Within r2SCAN meta-GGA, a pair made of Li at an interstitial site and a Ca-for-Ga substitution in monoclinic Ga₂O₃ (q = 0, 6-fold coordinated Ga site, host Ga–O bond lengths 1.94–2.07 Å) (remark: such values missed their lab check, which had only other elements) is found to have a Ga 2p binding energy shift relative to defect-free bulk in the initial-state approximation (single atom 1.9 Å from the defect centre) of 0.21 eV, a Ga 2p binding energy shift relative to defect-free bulk in the initial-state approximation (single atom 2.3 Å from the defect centre) of 0.11 eV, a Ga 2p binding energy shift relative to defect-free bulk in the initial-state approximation (single atom 3.1 Å from the defect centre) of 0.32 eV and a Ga 2p binding energy shift relative to defect-free bulk in the initial-state approximation (single atom 3.8 Å from the defect centre) of 0.29 eV.
Within r2SCAN meta-GGA, a pair made of Li at an interstitial site and a B-for-Ga substitution in α-GaN (in the q = +1 charge state) (remark: such values missed their lab check, which had only other elements) is found to have a mean initial-state Ga 2p binding energy shift of 2 atoms at 2.6 Å from the defect centre, relative to the pristine crystal of 0.81 eV, a mean initial-state Ga 2p binding energy shift of 2 atoms at 2.7 Å from the defect centre, relative to the pristine crystal of 0.62 eV, a Ga 2p binding energy shift relative to defect-free bulk in the initial-state approximation (single atom 3.6 Å from the defect centre) of 0.51 eV, a Ga 2p binding energy shift relative to defect-free bulk in the initial-state approximation (single atom 3.9 Å from the defect centre) of 0.39 eV and a Ga 2p binding energy shift relative to defect-free bulk in the initial-state approximation (single atom 4.0 Å from the defect centre) of 0.38 eV.